Compound & Symmetry & Theory & Remark & Hole mass (harmonic mean over directions) [m_e] \\
\hline
beryllium molybdate (BeMoO4) & I-4 & PBE & doubtful & 2.016 \\